Formula  System  Method  Remark  Shortest bond from adsorbate N to surface W [Å]
NH2 on clean W(110)  molecularly adsorbed at 0.88 per nm²  RPBE  at best metastable, as a reacted form is lower in r2SCAN+rVV10  2.19